## the reaction NH3* → NH2* + H* on Ru(10-15) precovered with 2.2 tmm per nm², 1.35 nm² cell, tmm: trimethylenemethane
r2SCAN+rVV10//rev-vdW-DF2 results
remark: the same calculation in rev-vdW-DF2 missed its lab check on clean surfaces' barriers; the layer has a lower arrangement that the search missed; counts from the reactant's rearranged layer; the top may be too high, as its layer is in a higher form than the reactant's; the search may have missed a lower arrangement of the layer; any barrier to entering the layer is left out
E_TS − E(gas-phase reactant): -0.20 eV

## gaseous MoCl(NCMe), name: (acetonitrile)chloromolybdenum
ωB97M-V//ωB97X-D3(BJ) results
remark: not checked against measurements; a ground state's spin is unsure; the ion may have a lower form
adiabatic electron affinity including structural rearrangement of the anion: 1.50 eV

## the aqueous cleavage of the Ga-Sb bond of GaCl2(H2O)-SbH2 (a cluster model of GaSb) by HCl, 3 further explicit waters, etchant at 1 mol/L, its parts already together, a second alternative to the lowest path found, a path on which the metal first binds the new group
PBE0-D3(BJ)/SMD//B3LYP-D4 results
remark: this method missed its lab check; the vibrations don't confirm a saddle; the metal has fewer neighbors than in many solids, so may react far more easily than its film; the metal may hold too few waters; ωB97M-V's barriers on metals are below measured ones
effective activation Gibbs energy at 25 °C (maximum rise above the lowest preceding minimum, reactants included): 73.2 kJ mol⁻¹

## dissociation of adsorbed H2 into 2 adsorbed H on Rh(211) precovered with 2.2 hexafluoroacetylacetonate per nm², 1.78 nm² cell, hfac: hexafluoroacetylacetonate
optB88-vdW//rev-vdW-DF2 results
remark: not checked against measurements; it may split as it lands; the layer rearranges into a lower form than its reference; the search may have missed a lower arrangement of the layer
reaction energy relative to isolated adsorbed species, without coadsorbate interactions: -0.56 eV

## gaseous CrO2Cl, name: chlorodioxochromium
G0W0@ωB97X-D3(BJ)//ωB97X-D3(BJ) results
remark: not checked against measurements
ionization energy of occupied level 13, counted from the highest, degenerate levels grouped: 14.8 eV
ionization energy of occupied level 14, counted from the highest, degenerate levels grouped: 15.3 eV
ionization energy of occupied level 15, counted from the highest, degenerate levels grouped: 15.5 eV
ionization energy of occupied level 16, counted from the highest, degenerate levels grouped: 25.5 eV
ionization energy of occupied level 17, counted from the highest, degenerate levels grouped: 29.2 eV
ionization energy of occupied level 18, counted from the highest, degenerate levels grouped: 29.8 eV

## the fcc Ir(111) / about 10 Å of melt-quenched Ti3SiN4 / fcc Ir(111) junction, the lowest in energy of 3 small samples, listed from the bottom up, close-packed rows parallel, the two leads aligned
r2SCAN meta-GGA results
remark: a learned potential made the glass; the film has at least partly crystallized
net sheet charge density of the lower Ir (Bader partitioning): -7.0 e/nm²
net Bader charge per unit area of the Ti3SiN4: 13.1 e/nm²
electrons lost per unit area by the upper Ir (Bader analysis, negative if gained): -6.1 e/nm²

## β-Ga2O3 (C2/m) with P on 8.33% of the Ga sites (3.2×10²¹ cm⁻³), periodic array of neutral dopants, site beside 4 O, at the undoped r2SCAN lattice, site symmetry m, no spin-orbit coupling
r2SCAN meta-GGA results
remark: not checked against measurements; another form is close in energy, and other methods may prefer it; the conduction band edge is ill-defined
ΔE_C on doping, lowest sublevel of the split edge: -1.549 eV
Bloch spectral weight of the lowest-lying level of the split CB edge: 25 %
ΔE of the second-lowest split CBM level (doped minus undoped): 0.510 eV
spectral weight of the second-lowest level of the split conduction band edge: 68 %

## β-Ga2O3 [C2/m], nearest-neighbor Zr(Ga)–V(Ga) pair, 4-fold O-coordinated Ga site (mean distance 1.84 Å) and 4-fold O-coordinated Ga site (mean distance 1.84 Å), total magnetic moment 1 μB for q = -1 and 0 μB for q = -2, metastable configuration for q = -1
r2SCAN meta-GGA results
remark: it has rearranged away from the named sites; one charge is never the lowest (negative U); the host also self-traps holes; such energies were too low in their lab check
vertical optical ionization energy, hole to the valence band, initial charge state -1: 1.82 eV

## Zn2SnO4 (P4122) with In on 6.25% of the Zn sites (1.5×10²¹ cm⁻³), periodic array of neutral dopants, site beside 6 O, at the undoped r2SCAN lattice, site symmetry 2, no spin-orbit coupling
LAK on r2SCAN geometries results
remark: not checked against measurements; another form is close in energy, and other methods may prefer it
shift of the lowest VBM sublevel (doped − undoped): -0.238 eV
spectral weight carried by the lowest component of the split valence band maximum: 13 %
doping-induced shift of the second-lowest VBM-derived level: -0.053 eV
spectral weight in the next-to-lowest level arising from valence band edge splitting: 47 %
doping shift of the third-lowest level of the split valence-band edge: 0.007 eV
SW of the third-lowest valence-band-edge sublevel: 32 %

## Mo [Im-3m], Ni_Mo-C_i pair, cell with 108 lattice sites, defect–defect distance 1.96 Å, 4 bridging host atoms, C 4-fold coordinated to Mo
PBEsol on rescaled r2SCAN geometries results
remark: not checked against measurements; the interaction reaches far, so further shells and periodic images may matter
pair binding energy (positive when binding is favorable): 0.027 eV

## short-circuited TiN(111)/Hf0.5Zr0.5O2(001)/TiN(111) capacitor with a polar Pca2_1 film and Ti-terminated electrodes, 8 cation planes thick, ordered alloy, rock-salt TiN strained to fit the film, abrupt single-domain model, polarization counted from cubic fluorite, with Mo in place of the metal of the electrode's first plane at its top interface
PBEsol with a finer k-mesh on r2SCAN+rVV10 geometries results
remark: not checked against measurements
E_up − E_down per unit area: -1.06 J m-2

## zincblende Si0.5Ge0.5, nearest-neighbor Sn(Ge)–H(i) pair, an ordered alloy, charge 0, spin 1/2, about C3v symmetry, nucleus: Si with 4 Ge at 2.40 Å, 6.14 Å from the atom with the most spin, mean of 3 alike
HSE06 hybrid DFT results
remark: this charge is never the stable one; sensitive to the k-mesh; rough, as it's sensitive to the k-mesh; the isotropic part lacks core polarization
²⁹Si principal hyperfine coupling constant (smallest in magnitude): -4.02 MHz
²⁹Si hyperfine parameter A_2 (principal values ordered by magnitude): -4.45 MHz
largest-magnitude principal value of the ²⁹Si hyperfine tensor: -9.30 MHz

## α-cristobalite SiO2(101) with 4.9 single silanols per nm², etch step (*O)SiF3 + HF(g) + NH3(g) → *OH + NH3(g) + SiF4(g) (HF breaking the last Si-O back bond, with NH3 as the proton's relay; once the site has reacted with 2 HF), 1.63 nm² cell
RPBE//r2SCAN+rVV10 results
remark: r2SCAN+rVV10 missed its lab check on barriers; a higher saddle may lie on the way; a lower path may exist
transition-state energy relative to the initial state of the path: 0.95 eV
transition state energy with respect to the separated reactants: 0.04 eV
barrier for the reverse step, starting from the adsorbed products: 0.46 eV
overall activation energy with desorption included, taken as the largest climb from any state to a later one: 0.95 eV

## InGaZnO4 [P2/m], nearest-neighbor Li(Zn)–F(i) pair, cation-ordered cell, M = 4 μB at charge +2, M = 3 μB at charge +1
HISS results
remark: the same atoms are lower as another defect
ΔQ (+2/+1): 4.31 amu^½ Å
maximum ionic displacement between the +2 and +1 charge states: 0.34 angstrom

## CH3F* → CH3* + F* on Co/Si-terminated CoSi2(110)
RPBE//rev-vdW-DF2 results
remark: not checked against measurements
reaction energy relative to isolated adsorbed species, without coadsorbate interactions: -1.64 eV

## amorphous indium-gallium oxide (1:5 In:Ga), Ga atom (bonded to 4 O; 3.79 Å from the defect) at an O vacancy holding one H (charge -1; as H on metal; the missing O was bonded to 1 In and 2 Ga; nearest metals Ga at 1.6 Å, In at 1.7 Å, Ga at 2.2 Å, Ga at 3.3 Å and In at 3.4 Å)
r2SCAN meta-GGA results
remark: such values missed their lab check; a learned potential made the glass; metals trap two of the electrons, and in HSE06 such forms are almost never as stable as charge +1; includes a lasting rearrangement of the glass
C_Q (e²qQ/h) of ⁷¹Ga: -14.8 MHz
electric field gradient asymmetry parameter: 0.28

## hydroxylated m-ZrO2(-111) at a bridging OH coverage of 4.5 nm⁻², surface Zr atom (bonded to 6 O, and to Cl of the adsorbate; 1.5 Å below the adsorbate-free surface's top heavy atom; one of 2 alike) beside intact adsorbed SiHCl3, at a coverage of 0.75/nm²
r2SCAN ΔSCF on r2SCAN+rVV10 geometries results
remark: its lab check passed, but had no case like this; its calibration, in a metal, may not carry over; at best metastable, as a reacted form is lower; a bond of the surface opens; less sure for a transition metal in a compound
Zr 3d5/2 core ionization energy (relative to the vacuum level of the surface with no adsorbate, calibrated using one experimental peak): 186.28 eV

## t-phase Hf0.5Zr0.5O2 (P42/nmc) with 3.12% Zn (cation-site basis) and 1.56% compensating O vacancies (O-site basis), polar-phase (111) in-plane lattice, ε_∥ = +2%, this phase in its lowest-energy epitaxial orientation, single quasirandom Zr16Hf15ZnO63 supercell
r2SCAN+rVV10 results
remark: the tetragonal cell is distorted, and is tetragonal only on average
ρ: 7.999 g/cm3
effective IR-active phonon frequency: 232 cm⁻¹

## ScAl [Pm-3m], free-standing (100) nanofilm (thickness 1.86 nm), conduction along [011] at 300 K, 11 layers of atoms, each face ending in aluminum
r2SCAN meta-GGA results
remark: not checked against measurements
width-normalized ballistic conductance: 10.1 G₀/nm
specific ballistic conductance G_b/A: 0.422 ×10¹⁵ S/m²
ballistic conductance per area normalized to the bulk value: 1.09
(σ/τ)/(σ/τ)_bulk at equal constant τ: 1.02

## K on W's site in amorphous W39Si23N38, mean over sites
RPBE on r2SCAN geometries results
remark: not checked against measurements; a learned potential made the glass; some hops differ from the host atom's; only 2 sites gave a value; sites were chosen for an easy hop of the host's atom
binding energy of the solute–V_W pair at neighbouring sites (positive = bound): 0.10 eV

## zincblende AlAs, V(As), spin magnetic moments of 1 and 0 μB in charge states +2 and +1, respectively
DD-r2SCAN results
remark: one charge is never the lowest (negative U); such values missed their lab check
lattice relaxation energy in charge state +2, starting from the relaxed structure of charge state +1: 0.68 eV
electron–phonon coupling strength (Huang–Rhys factor) in charge state +2, from the geometry of charge state +1: 38
effective mode energy in charge state +2, one-dimensional +2/+1 configuration coordinate: 17 meV
lattice relaxation energy in charge state +1, starting from the relaxed structure of charge state +2: 0.63 eV
electron–phonon coupling strength (Huang–Rhys factor) in charge state +1, from the geometry of charge state +2: 33
effective mode energy in charge state +1, one-dimensional +2/+1 configuration coordinate: 18 meV

## hydroxylated m-HfO2(-111) slab with 2.3 singly coordinated and 2.3 bridge-bonded OH groups per nm² of surface, surface Hf atom (bonded to 6 O and H, and to C of the adsorbate; 1.6 Å below the adsorbate-free surface's top heavy atom) beside intact adsorbed HfCp2Me2, at a coverage of 0.76/nm²
r2SCAN on r2SCAN+rVV10 geometries results
ground-state q_Bader(Hf): 2.64 e
Bader charge of Hf with the core hole (hole charge included): 2.75 e

## GeTe [R3m], polar rhombohedral structure, in compression along [2-1-10], other stresses relaxed
r2SCAN meta-GGA results
transverse strain perpendicular to the loading direction and to [01-10] at 0.8% compressive strain: 0.3 %
transverse strain perpendicular to the loading direction and to [01-10] at 2% compressive strain: 0.8 %
transverse strain perpendicular to the loading direction and to [01-10] at 4% compressive strain: 1.9 %
transverse strain perpendicular to the loading direction and to [01-10] at 6% compressive strain: 1.9 %
transverse strain perpendicular to the loading direction and to [01-10] at 8% compressive strain: 2.9 %
transverse strain perpendicular to the loading direction and to [01-10] at 10% compressive strain: 4.8 %

## N vacancy near the interface of Si3N4 on polar Al0.25Ga0.75N surfaces, 5.8 Å into the Al0.25Ga0.75N from interface 2, the N face, (000-1), of Al0.25Ga0.75N against Si3N4, total charge +2, reaction: H in the N vacancy → the vacancy + H on a nearby anion
r2SCAN + harmonic transition-state theory results
remark: one path at one site in one model; the products have a lower arrangement; only H's modes are counted; no tunnelling; not checked against measurements
reverse H/D kinetic isotope effect at 125 °C: 4.0
reverse H/D kinetic isotope effect at 400 °C: 2.4